Calculations on the (011) surface plane of orthorhombic CaCeHfPN5 (Fmmm) with r2SCAN yield an ionisation energy of 5.2 eV.
Calculations on the (100) surface plane of orthorhombic ZnAl2Te4 (Pnma) with r2SCAN+rVV10 yield an ionisation energy of 5.5 eV.
With r2SCAN, we obtain for the (120) surface plane of orthorhombic Mg6TiO8 (Cmcm) an ionisation energy of 5.5 eV.
Calculations on the (213) surface plane of scheelite-type SrCrO4 (treated as non-magnetic) with r2SCAN yield an ionisation energy of 7.5 eV.